Simulation summary

crystal & symmetry & system & theory & remark & electron affinity [eV] \\
\hline
K2PtCl6-type rubidium hafnium chloride & - & (111) surface plane, 5.8 Å slab & HSE & - & 2.19 \\
CdZn$_2$S$_2$Te & P3m1, trigonal & (11$\bar{2}$0) surface plane, 6.1 Å slab & HSE & - & 3.49 \\
lanthanum cobalt manganite & P2$_1$/c, monoclinic & (010) surface plane, 8.1 Å slab & HSE & - & 4.12 \\
Li$_2$SrSe$_2$ & P$\bar{3}$m1, trigonal & (11$\bar{2}$0) surface plane, 12.9 Å slab & GGA-PBEsol & - & 2.07 \\
Mg$_2$Cd$_2$S$_3$Se & Cm, monoclinic & (010) surface plane, 4.1 Å slab & LDA & - & 3.73 \\
Bi$_2$Sb$_2$S$_3$Se$_3$ & - & tin substitutional on antimony (6-fold site) in a sheet, on 1 of 12 sublattice sites & LDA & doubtful & 4.89 \\
ZnReF$_6$ & R$\bar{3}$, rhombohedral & (11$\bar{2}$0) surface plane, 5.2 Å slab & HISS & - & 3.58 \\
ordered CdS$_{0.5}$Te$_{0.5}$ & Pmn2$_1$, orthorhombic & (100) surface plane, 13.1 Å slab & HSEsol & - & 4.04 \\
LaOAt & - & neutral vacant oxygen site in a sheet, 24-atom host supercell & r²SCAN & - & 2.66 \\
copper(II) tetracyanoborate & - & phosphorus substitutional on nitrogen (site 1 of 3) in a sheet, on 1 of 8 sublattice sites & r2SCAN+D4 & doubtful & 5.38 \\
Rb$_5$H$_3$Cl$_2$ & C2/m, monoclinic & (100) surface plane, 6.2 Å slab & optB88-vdW & - & 0.73 \\
zinc metasilicate & Pnma, orthorhombic & (001) surface plane, 9.6 Å slab & GGA-PBEsol & - & 4.24 \\
ordered PtS$_{0.5}$Se$_{1.5}$ & - & free-standing 2D crystal & r²SCAN & doubtful & 4.61 \\
RbReO4 & I41/a & (001) surface, 9.7 Å film & BEEF-vdW & - & 3.39 \\
gallium niobate & Pnc2, orthorhombic & (010) surface plane, 9.3 Å slab & r²SCAN & - & 5.50 \\
Ga$_6$Te$_4$SeS & Cm, monoclinic & free-standing 2D crystal, layer count 2 & r2SCAN+D4 & doubtful & 3.78 \\